Li6BiSb in Pmmn (2/2 SL) was studied in r2SCAN, where its formation enthalpy equals -0.70 eV per atom.
Cd3TiRh4 in P4/mmm was studied in r2SCAN, where its formation enthalpy equals -0.39 eV per atom.
Within N12, MgZnSi2Sb3P in P1 is found to have a formation enthalpy of 0.00 eV per atom.
LuTaSe4 in P2/c was studied in HSE06, where its formation enthalpy equals -1.20 eV per atom.
Within optB86b-vdW, Ba2NiAuAs2 in P-6m2 (remark: doubtful: it includes the strain energy of another functional's geometry) is found to have a formation enthalpy of -0.83 eV per atom.
YVB4 in P6/mmm was studied in RPA@r2SCAN, where its formation enthalpy equals -0.69 eV per atom.
Within LDA, Hg4ZnSe4Te in Imm2 is found to have a formation enthalpy of -0.25 eV per atom.
Hf2N2Se in P63/mmc was studied in vdW-DF (remark: doubtful: it includes the strain energy of another functional's geometry), where its formation enthalpy equals -1.84 eV per atom.
Within r2SCAN, Ca2Mg3Ag in R-3m is found to have a formation enthalpy of -0.17 eV per atom.
Within PBEsol, Zr4NiGa in I422 is found to have a formation enthalpy of -0.40 eV per atom.
Cr3S2 in I4/mmm was studied in HSE06+D3(BJ), where its formation enthalpy equals 0.25 eV per atom.
Within PBEsol, Sr3BN3 in P4/mmm is found to have a formation enthalpy of -1.00 eV per atom.
NbRuBi in F-43m was studied in PET-OMat-S+D3(BJ) (machine-learned potential), where its formation enthalpy equals -0.01 eV per atom.
Y4SnGe3 in Cm was studied in r2SCAN, where its formation enthalpy equals -0.94 eV per atom.
Mo4WRu3 in P4/mmm was studied in AM05, where its formation enthalpy equals 0.24 eV per atom.
Within SCAN, MgAgO2 in Cmmm (remark: doubtful: it includes the strain energy of another functional's geometry) is found to have a formation enthalpy of -1.50 eV per atom.
TiCu3 in Pm-3m was studied in PBEsol, where its formation enthalpy equals 0.12 eV per atom.
Within PET-MAD-S 1.6 (machine-learned potential), Tl2TiBr6 in C2/m is found to have a formation enthalpy of -1.36 eV per atom.
L12 CrNi3 was studied in SevenNet-l3i5 (machine-learned potential), where its formation enthalpy equals -0.04 eV per atom.
Within PBEsol, CuAgHgSiTe4 in I-4 is found to have a formation enthalpy of -0.07 eV per atom.
CaInAlCl2F4 in C2 was studied in HSE06, where its formation enthalpy equals -2.85 eV per atom.
LaOsSi3 in I4mm was studied in RPA@r2SCAN, where its formation enthalpy equals -0.58 eV per atom.
Mg6S5Se in C2/m was studied in PET-OMAD-S (machine-learned potential), where its formation enthalpy equals -1.45 eV per atom.
Within LDA, TaTiCo6 in P4/mmm is found to have a formation enthalpy of -0.35 eV per atom.